Task: estimate the r2SCAN result for In5S7 (C2/m, monoclinic).
Answer: magnetic moment 0.00 Bohr magnetons per atom

Task: estimate the linear response in r2SCAN result for Mo7Tc (P4/mmm, tetragonal).
Answer: λe-ph 0.86

Q: What does r2SCAN+rVV10 give for HfBeSi (P63/mmc, hexagonal)?
A: The rigidity modulus is 129 GPa and the Young's modulus is 303 GPa.

Task: estimate the HSE06 result for Ga2Ti2O7 (P21/c, monoclinic).
Answer: computed direct gap Eg^dir 5.07 eV

Task: estimate the r2SCAN result for ZnRuO4 (P2/c, monoclinic).
Answer: theoretical density 6.00 g/cc, E_hull (compound itself excluded from the hull) 43 meV atom⁻¹ and energy of cohesion 4.29 eV/atom

Q: What does r2SCAN give for Nd6IrO12 (R-3, rhombohedral)?
A: The theoretical density is 7.20 g/cc and the E_hull (compound itself excluded from the hull) is -7 meV atom⁻¹.

Task: estimate the r2SCAN, from the Fermi surface result for Rh2TiSi (I4/mmm, tetragonal).
Answer: mean plasma frequency 3.10 eV

Task: estimate the r2SCAN result for Cu2InAlS4 (I-4, tetragonal).
Answer: bulk modulus B0 78 GPa